At the DFT-r2SCAN level, BaTiO3 in C2/c shows a square root of the a-axis mean-square displacement of O at 298 K of 0.112 Å, a u<sub>rms</sub>(O) along b at 298 K of 0.119 Å and a √⟨u_c²⟩ of O at 298 K of 0.092 Å.

At the r2SCAN+U level, trigonal F<sub>6</sub>GaInV in #149 shows a √⟨u_c²⟩ of In at 298 K of 0.179 Å, a √⟨u_⊥c²⟩ of In at 298 K of 0.176 Å, a √⟨u_c²⟩ of Ga at 298 K of 0.146 Å, a √⟨u_⊥c²⟩ of Ga at 298 K of 0.106 Å, a √⟨u_c²⟩ of V at 298 K of 0.149 Å and a √⟨u_⊥c²⟩ of V at 298 K of 0.106 Å.

At the DFT-r2SCAN level, monoclinic AlAsO<sub>6</sub>Zn<sub>2</sub> in #15 shows a square root of the a-axis mean-square displacement of Zn at 298 K of 0.076 Å, a u<sub>rms</sub>(Zn) along b at 298 K of 0.076 Å, a √⟨u_c²⟩ of Zn at 298 K of 0.075 Å, a square root of the a-axis mean-square displacement of Al at 298 K of 0.072 Å, a u<sub>rms</sub>(Al) along b at 298 K of 0.059 Å and a √⟨u_c²⟩ of Al at 298 K of 0.058 Å.

According to r2SCAN+rVV10, rhombohedral ordered BaSe<sub>0.5</sub>S<sub>0.5</sub> in #166 has a √⟨u_c²⟩ of Ba at 298 K of 0.101 Å, a √⟨u_⊥c²⟩ of Ba at 298 K of 0.101 Å, a √⟨u_c²⟩ of Se at 298 K of 0.104 Å, a √⟨u_⊥c²⟩ of Se at 298 K of 0.105 Å, a √⟨u_c²⟩ of S at 298 K of 0.107 Å and a √⟨u_⊥c²⟩ of S at 298 K of 0.107 Å.

At the DFT-r2SCAN level, trigonal AlBiO<sub>6</sub>Rh in #163 shows a √⟨u_c²⟩ of Bi at 298 K of 0.056 Å, a √⟨u_⊥c²⟩ of Bi at 298 K of 0.058 Å, a √⟨u_c²⟩ of Al at 298 K of 0.070 Å, a √⟨u_⊥c²⟩ of Al at 298 K of 0.060 Å, a √⟨u_c²⟩ of Rh at 298 K of 0.056 Å and a √⟨u_⊥c²⟩ of Rh at 298 K of 0.049 Å.

At the DFT-r2SCAN level, delta-Ni2Al3 in P-3m1 shows a √⟨u_c²⟩ of Ni at 298 K of 0.061 Å, a √⟨u_⊥c²⟩ of Ni at 298 K of 0.065 Å, a √⟨u_c²⟩ of Al at 298 K of 0.074 Å and a √⟨u_⊥c²⟩ of Al at 298 K of 0.073 Å.

According to DFT-r2SCAN, monoclinic GeNa<sub>5</sub>P<sub>3</sub> in #14 has a square root of the a-axis mean-square displacement of P at 298 K of 0.110 Å, a u<sub>rms</sub>(P) along b at 298 K of 0.112 Å and a √⟨u_c²⟩ of P at 298 K of 0.109 Å.

According to r2SCAN+rVV10, monoclinic AgInMg<sub>2</sub>Se<sub>4</sub> in #8 has a square root of the a-axis mean-square displacement of Ag at 298 K of 0.201 Å, a u<sub>rms</sub>(Ag) along b at 298 K of 0.233 Å, a √⟨u_c²⟩ of Ag at 298 K of 0.228 Å, a square root of the a-axis mean-square displacement of Mg at 298 K of 0.151 Å, a u<sub>rms</sub>(Mg) along b at 298 K of 0.137 Å and a √⟨u_c²⟩ of Mg at 298 K of 0.142 Å.

According to DFT-r2SCAN, rhombohedral Cr<sub>3</sub>Mg<sub>2</sub>S<sub>8</sub>Sc in #166 has a √⟨u_c²⟩ of S at 298 K of 0.088 Å and a √⟨u_⊥c²⟩ of S at 298 K of 0.086 Å.

At the DFT-r2SCAN level, orthorhombic CuGd<sub>2</sub>KS<sub>4</sub> in #63 shows a square root of the a-axis mean-square displacement of K at 298 K of 0.116 Å, a u<sub>rms</sub>(K) along b at 298 K of 0.117 Å, a √⟨u_c²⟩ of K at 298 K of 0.165 Å, a square root of the a-axis mean-square displacement of Gd at 298 K of 0.078 Å, a u<sub>rms</sub>(Gd) along b at 298 K of 0.088 Å and a √⟨u_c²⟩ of Gd at 298 K of 0.086 Å.

At the DFT-r2SCAN level, CaZnOSe in P63mc shows a √⟨u_c²⟩ of Se at 298 K of 0.103 Å and a √⟨u_⊥c²⟩ of Se at 298 K of 0.089 Å.

According to r2SCAN+rVV10, triclinic Cs<sub>2</sub>Ge<sub>2</sub>Hg<sub>3</sub>S<sub>8</sub> in #2 has a square root of the a-axis mean-square displacement of Cs at 298 K of 0.173 Å, a u<sub>rms</sub>(Cs) along b at 298 K of 0.194 Å, a √⟨u_c²⟩ of Cs at 298 K of 0.186 Å, a square root of the a-axis mean-square displacement of Hg at 298 K of 0.184 Å, a u<sub>rms</sub>(Hg) along b at 298 K of 0.180 Å and a √⟨u_c²⟩ of Hg at 298 K of 0.150 Å.

According to DFT-r2SCAN, tetragonal BaLa<sub>2</sub>O<sub>7</sub>Sc<sub>2</sub> in #136 has a √⟨u_c²⟩ of O at 298 K of 0.090 Å and a √⟨u_⊥c²⟩ of O at 298 K of 0.090 Å.

At the DFT-r2SCAN level, monoclinic Al<sub>2</sub>CaO<sub>6</sub>Si in #9 shows a square root of the a-axis mean-square displacement of Ca at 298 K of 0.083 Å, a u<sub>rms</sub>(Ca) along b at 298 K of 0.066 Å, a √⟨u_c²⟩ of Ca at 298 K of 0.072 Å, a square root of the a-axis mean-square displacement of Al at 298 K of 0.061 Å, a u<sub>rms</sub>(Al) along b at 298 K of 0.062 Å and a √⟨u_c²⟩ of Al at 298 K of 0.061 Å.

At the DFT-r2SCAN level, gamma-sodium aluminum dioxide shows a √⟨u_c²⟩ of Na at 298 K of 0.099 Å, a √⟨u_⊥c²⟩ of Na at 298 K of 0.139 Å, a √⟨u_c²⟩ of Al at 298 K of 0.071 Å, a √⟨u_⊥c²⟩ of Al at 298 K of 0.075 Å, a √⟨u_c²⟩ of O at 298 K of 0.086 Å and a √⟨u_⊥c²⟩ of O at 298 K of 0.102 Å.

At the DFT-r2SCAN level, Fe3C-type Pd<sub>3</sub>Si shows a square root of the a-axis mean-square displacement of Pd at 298 K of 0.083 Å, a u<sub>rms</sub>(Pd) along b at 298 K of 0.076 Å, a √⟨u_c²⟩ of Pd at 298 K of 0.083 Å, a square root of the a-axis mean-square displacement of Si at 298 K of 0.080 Å, a u<sub>rms</sub>(Si) along b at 298 K of 0.079 Å and a √⟨u_c²⟩ of Si at 298 K of 0.087 Å.